clean ruthenium (0001) surface, H2O adsorbed on a full inhibitor layer of trimethylamine (bound by NMe3 → C3H8N* + ½ H2; 3.2 per nm²), 1.57 nm² cell | r²SCAN+rVV10 (remark: this method missed its lab check on layers' densities and losses; includes a rearrangement of the surface) | molecular adsorption energy, E(surface + molecule) − E(surface) − E(molecule): -0.60 eV
clean TiN(100) surface, tricarbonyl(trimethylenemethane)ruthenium adsorbed on a full inhibitor layer of butylsilane (bound by SiH3(nBu) → SiC4H11* + ½ H2; 5.6 per nm²), less one molecule per cell,, 1.78 nm² cell | transition-state theory on r²SCAN+rVV10 (remark: not checked against measurements; with estimated vibrations) | 150 °C rate constant for desorption as the intact molecule, as log10(k/s⁻¹): 12.6
clean copper (111) surface, reaction RuO4 → RuO3* + O* at a full inhibitor layer of butyltrihydroxysilane (bound by Si(nBu)(OH)3 → SiC4H11O3* + ½ H2; 5.4 per nm²), less one molecule per cell,, 1.48 nm² cell | rev-vdW-DF2//r²SCAN+rVV10 (remark: not checked against measurements; the inhibitors move aside, over an unknown barrier; the reference layer relaxed to a lower form) | reaction energy with the products still adsorbed, referenced to the separated reactants: -0.90 eV
amorphous HfO2 with 6.7 OH per nm², reaction Hf(NO3)4 → Hf(NO3)3* + NO3* at a full inhibitor layer of (dimethylamino)trimethylsilane (bound by SiMe3(NMe2) + H* → SiC3H9* + C2H7N; 2.5 per nm²), 1.19 nm² cell | HSE06-D3(BJ)//r²SCAN+rVV10 (remark: not checked against measurements; one patch of a glass that a learned potential made; the top may be a constrained point on the way into the layer; the top of the way in, as none of the reaction's own was located) | ETS relative to the separated reactants: -0.02 eV | inhibitor-induced shift in transition-state energy (inhibited minus uninhibited surface, each at its best site): 2.26 eV
amorphous Al2O3 with 7.2 F per nm², MoCl5 adsorbed, 1.11 nm² cell | r²SCAN+rVV10 (remark: includes a rearrangement of the surface; one patch of a glass that a learned potential made; the adsorbed molecule has a nearly broken bond; the slab has a lower form) | supercell dipole moment change due to adsorption, positive when the positive end points to the vacuum: 0.05 e Å | zero-point energy correction to the adsorption energy: 0.03 eV | molar entropy of adsorption (harmonic) at 250 °C and 1 bar: -188 J/(mol K)
amorphous MoO₃ slab with a surface OH density of 4.1 per nm², modeling the native oxide on molybdenum, reaction Ru(EtCp)2 → C14H17Ru* + H* (by C-H scission; Ru(EtCp)2 = bis(ethylcyclopentadienyl)ruthenium) at a full inhibitor layer of butylphosphonic acid (bound by BuPO3H2 + OH* → PC4H10O3* + H2O; 3.4 per nm²), 1.46 nm² cell | r²SCAN+rVV10 (remark: not checked against measurements; one patch of a glass that a learned potential made) | reaction energy with the products still adsorbed, referenced to the separated reactants: 0.23 eV
a-SiO₂ slab with 4.1 surface OH per nm², MoCl5 adsorbed on a full inhibitor layer of (dimethylamino)dimethyl(3,3,3-trifluoropropyl)silane (bound by SiMe2(C2H4CF3)(NMe2) + H* → SiC5H10F3* + C2H7N; 2.1 per nm²), less one molecule per cell,, 1.45 nm² cell | transition-state theory on HSE06-D3(BJ)//r²SCAN+rVV10 (remark: not checked against measurements; one patch of a glass that a learned potential made; the slab has a lower form; with estimated vibrations) | Arrhenius Ea for molecular desorption at 400 °C: 0.96 eV | 250 °C rate constant for desorption as the intact molecule, as log10(k/s⁻¹): 8.5 | 400 °C rate constant for desorption as the intact molecule, as log10(k/s⁻¹): 10.6 | 550 °C rate constant for desorption as the intact molecule, as log10(k/s⁻¹): 11.9
bare W(110), reaction Hf(NMe2)4 → C8H23HfN4* + H* (by C-H scission; Hf(NMe2)4 = tetrakis(dimethylamido)hafnium) at a full inhibitor layer of acetone (bound by acetone → C3H5O* + ½ H2; 4.7 per nm²), 1.48 nm² cell | r²SCAN+rVV10 (remark: not checked against measurements; an unconfirmed saddle) | ETS relative to the separated reactants: 1.12 eV | activation barrier relative to the adsorbed state: 1.92 eV | inhibitor-induced shift in transition-state energy (inhibited minus uninhibited surface, each at its best site): 4.74 eV
bare cubic TaN(100), distorted, reaction Ta(NMe2)5 → Ta(NMe2)4* + NMe2* (Ta(NMe2)5 = pentakis(dimethylamido)tantalum) at a full inhibitor layer of aniline (bound by aniline → C6H6N* + ½ H2; 3.9 per nm²), less one molecule per cell,, 1.54 nm² cell, gas at 10 Pa | transition-state theory on optB88-vdW//r²SCAN+rVV10 (remark: not checked against measurements; a product has no bond to the surface, and might desorb; from a constrained structure, not a true saddle; its electronic state is in doubt; the ideal slab's distortion is peculiar to this cell; with estimated vibrations) | log10 of the net rate per site in s⁻¹ at 150 °C, ignoring competing reactions: -20.5 | log10 of the net rate per site in s⁻¹ at 250 °C, ignoring competing reactions: -17.6 | log10 of the net rate per site in s⁻¹ at 350 °C, ignoring competing reactions: -15.8
NH₂- and H-passivated Si(100)-(2×1) with one of each on every dimer and the NH₂ groups lined up on a single side of the row, reaction [C4H9S]* + MoCl5 → Cl* + [C4H9S]MoCl4 at a full inhibitor layer of butanethiol (bound by BuSH + NH2* → C4H9S* + NH3; 3.4 per nm²), less one molecule per cell,, 1.18 nm² cell, gas at 10 Pa | transition-state theory on optB88-vdW//r²SCAN+rVV10 (remark: not checked against measurements; an unconfirmed saddle; with estimated vibrations) | log10 of the net rate per site in s⁻¹ at 250 °C, ignoring competing reactions: 2.0 | log10 of the net rate per site in s⁻¹ at 400 °C, ignoring competing reactions: 1.4 | log10 of the net rate per site in s⁻¹ at 550 °C, ignoring competing reactions: 1.0
Co(0001), with a full layer of H in fcc hollows, reaction MoCl5 → MoCl4* + Cl*, 0.84 nm² cell, gas at 10 Pa | transition-state theory on optB88-vdW//r²SCAN+rVV10 (remark: r2SCAN+rVV10 missed its lab check on sticking probabilities; a product has no bond to the surface, and might desorb; a structure isn't fully relaxed; another reaction may be faster; the adsorbed molecule has a nearly broken bond; the product can fall back, so it assumes a further step that takes 1 s; the saddle may be that of another motion) | log10 of the net rate per site in s⁻¹ at 150 °C, ignoring competing reactions: -12.1 | log10 of the net rate per site in s⁻¹ at 250 °C, ignoring competing reactions: -12.0 | log10 of the net rate per site in s⁻¹ at 350 °C, ignoring competing reactions: -12.0 | log10 of the net rate per site in s⁻¹ at 450 °C, ignoring competing reactions: -11.9
a-Si₃N₄ with 4.3 NH₂/nm² and 4.3 NH/nm², reaction [C5H7O2]* + Ru(C6H6)(chd) → [C5H7O2]Ru(C6H6)* + chd (Ru(C6H6)(chd) = (benzene)(1,3-cyclohexadiene)ruthenium) at a full inhibitor layer of acetylacetone (enol) (bound by Hacac + NH2* → C5H7O2* + NH3; 3.4 per nm²), 1.16 nm² cell, gas at 10 Pa | transition-state theory on optB88-vdW//r²SCAN+rVV10 (remark: not checked against measurements; from a constrained structure, not a true saddle; its edge-sharing tetrahedra may be unusually reactive; one patch of a glass that a learned potential made; the products lie above the transition state; the slab has a lower form; with estimated vibrations) | log10 of the net rate per site in s⁻¹ at 150 °C, ignoring competing reactions: -26.1 | log10 of the net rate per site in s⁻¹ at 250 °C, ignoring competing reactions: -20.4 | log10 of the net rate per site in s⁻¹ at 350 °C, ignoring competing reactions: -16.6
amorphous Ta₂O₅ with 4.7 OH per square nanometre, following O-H* + MoOCl₄ → O-MoOCl₃* + HCl, reaction MoOCl3* + H2 → MoHCl3(OH)*, 1.27 nm² cell | rev-vdW-DF2//r²SCAN+rVV10 (remark: not checked against measurements; one patch of a glass that a learned potential made; the precursor's own reaction is doubtful; the slab has a lower form) | activation barrier relative to the adsorbed state: 1.88 eV | ETS relative to the separated reactants: 1.80 eV | reaction energy with the products still adsorbed and the surface annealed, referenced to the separated reactants: 0.59 eV
chlorine-passivated Si₀.₅Ge₀.₅(100)-(2×1) surface with a single Cl on every dimer atom, reaction Cl* + SiH3Cl → H* + SiH2Cl2, 1.22 nm² cell, gas at 10 Pa | transition-state theory on HSE06-D3(BJ)//r²SCAN+rVV10 (remark: r2SCAN+rVV10 missed its lab check on sticking probabilities; one random arrangement of the alloy) | kB T² d ln k/dT for the reaction from the adsorbed state at 250 °C: 1.38 eV | log10 of the rate constant from the adsorbed state in s⁻¹ at 250 °C: -2.3 | log10 of the rate constant of the reverse reaction in s⁻¹ at 250 °C: -0.2 | log10 γ (γ = reaction probability per collision) at 250 °C: -15.6
amorphous WO3 with 4.1 OH per nm² (a model of tungsten's native oxide), carrying the product of O-H* + Mo(NMe2)4 → O-Mo(NMe2)3* + HNMe2, H2 adsorbed, 1.46 nm² cell | transition-state theory on rev-vdW-DF2//r²SCAN+rVV10 (remark: not checked against measurements; one patch of a glass that a learned potential made; the precursor's own reaction is doubtful) | 150 °C rate constant for desorption as the intact molecule, as log10(k/s⁻¹): 12.8 | 250 °C rate constant for desorption as the intact molecule, as log10(k/s⁻¹): 12.8 | 350 °C rate constant for desorption as the intact molecule, as log10(k/s⁻¹): 12.7 | 450 °C rate constant for desorption as the intact molecule, as log10(k/s⁻¹): 12.7